Computed values

Compound	Case	Method	Remark	Result
bare wurtzite ZnO(10-10)	reaction ZnEt* → Zn* + Et* (further dissociation; following ZnEt2 → ZnEt* + Et*; the grafted Zn is bonded to one O of the surface), 1.34 nm² cell	transition-state theory on RPBE//r²SCAN+rVV10	not checked against measurements; a lower path may exist	log10 k (k in s⁻¹) at 100 °C -12.9; log10 k (k in s⁻¹) at 200 °C -7.5; log10 k (k in s⁻¹) at 300 °C -4.0; log10 k (k in s⁻¹) at 400 °C -1.5
hydroxylated α-cristobalite SiO2(101) (single silanols, 4.9 OH/nm²)	reaction O-Ti(C5H5)(NMe2)2* + NH3 → O-Ti(C5H5)(NH2)(NMe2)* + HNMe2 (co-reactant's ligand exchange; following O-H* + TiCp(NMe2)3 → O-Ti(C5H5)(NMe2)2* + HNMe2; the grafted Ti is bonded to one O of the surface), calculated in a cell of 1.63 square nanometers	transition-state theory on RPBE//r²SCAN+rVV10	r2SCAN+rVV10 missed its lab check on barriers; a higher saddle may lie on the way	base-10 logarithm of the forward reaction rate constant (s⁻¹) from the adsorbed complex at 300 °C -0.8; base-10 logarithm of the forward reaction rate constant (s⁻¹) from the adsorbed complex at 400 °C 1.0
hydroxylated hexagonal La2O3(0001) (10.0 OH nm⁻²)	reaction O-ZrCl3* + H2O → O-ZrCl2(OH)* + HCl (co-reactant's ligand exchange; following O-H* + ZrCl4 → O-ZrCl3* + HCl; the grafted Zr is bonded to one O and two OH of the surface), cell cross-section 1.20 nm² parallel to the surface	transition-state theory on rev-vdW-DF2//r²SCAN+rVV10	r2SCAN+rVV10 missed its lab check on barriers; the barrier may be largely the molecule's release from another site; the products lie above the transition state	log10 of the surface reaction rate constant in s⁻¹, starting from the adsorbed state, at 400 °C 6.9
clean InN(000-1)-(2×2) with In adatoms	reaction AlCl3(g) → AlCl2* + Cl* (dissociative adsorption; AlCl2 goes to the N rest atom and Cl to the In adatom) at an adatom and the nearest rest atom (bare In and bare N), cell cross-section 1.30 nm² parallel to the surface	transition-state theory on RPBE//r²SCAN+rVV10	r2SCAN+rVV10 missed its lab check on barriers; the saddle may be that of another motion	log10 of the surface reaction rate constant in s⁻¹, starting from the adsorbed state, at 400 °C 10.2; log10 of the surface reaction rate constant in s⁻¹, starting from the adsorbed state, at 550 °C 10.8; log10 of the surface reaction rate constant in s⁻¹, starting from the adsorbed state, at 700 °C 11.2
2×1-reconstructed Si(100) with each dimer atom terminated by one H	reaction Si-H* + VOCl3 → Si-VOCl2* + HCl (ligand exchange on a hydrogen-ended surface), cell cross-section 1.18 nm² parallel to the surface	transition-state theory on HSE06-D3(BJ)//r²SCAN+rVV10 with a ωB97M-V cluster correction	not checked against measurements	log10 of the surface reaction rate constant in s⁻¹, starting from the adsorbed state, at 300 °C 0.7; log10 of the surface reaction rate constant in s⁻¹, starting from the adsorbed state, at 400 °C 2.5
slab of Ge(111) whose top-layer atoms are each capped with one H	etch step (*Ge)GeH3 + *Ge-H → *Ge + *Ge + GeH4(g) (GeH4 leaving, with a neighbour's H; once the site has reacted with 2 H2), computational cell spanning 1.25 nm² in the surface plane	transition-state theory on r²SCAN+rVV10	this method missed its lab check on barriers	log₁₀ k at 25 °C (barrier crossing, k in s⁻¹) -6.6; log₁₀ k at 250 °C (barrier crossing, k in s⁻¹) 2.2; log₁₀ k at 600 °C (barrier crossing, k in s⁻¹) 6.9
β-Si3N4(0001) with 6.0 OH and 6.0 NH per nm²	etch step (*N)2(*NH)SiF + HF(g) + NH3(g) → (*N)(*NH)SiF2 + *NH + NH3(g) (HF breaking the Si-N back bond (to *N), with NH3 as the proton's relay), 1.50 nm² cell	transition-state theory on HSE06-D3(BJ)//r²SCAN+rVV10 with a CCSD(T) cluster correction	r2SCAN+rVV10 missed its lab check on barriers; a proton is already shared or passed in the adsorbed state; the products lie above the transition state; the surface is metastable, as it has a lower form	log10 k (k in s⁻¹, reaction from the adsorbed state, 25 °C) -6.0; log10 k (k in s⁻¹, reaction from the adsorbed state, 250 °C) 2.3; log10 k (k in s⁻¹, reaction from the adsorbed state, 600 °C) 6.8
α-AlF3(01-12) with one added AlF3 unit	ligand transfer F* + Hhfac → hfac* + HF, which hands hfac to the added Al atom (originally bonded to 5 F), 1.92 nm² cell	transition-state theory on RPBE//r²SCAN+rVV10	r2SCAN+rVV10 missed its lab check on barriers; a higher saddle may lie on the way; a lower path may exist; the barrier may be largely the molecule's release from another site	log10 of the surface reaction rate constant in s⁻¹ at 150 °C, from the adsorbed state -11.9; log10 of the surface reaction rate constant in s⁻¹ at 250 °C, from the adsorbed state -7.2; log10 of the surface reaction rate constant in s⁻¹ at 350 °C, from the adsorbed state -4.0